First-principles data

| Formula | Space group | Functional | Density [g/cm³] | Energy above competing phases [meV/atom] | Cohesive energy [eV/atom] |
|---|---|---|---|---|---|
| monoclinic Ca1 Sc2 Te4 | C2/m | r2SCAN+rVV10 | 4.81 | 16 | 4.52 |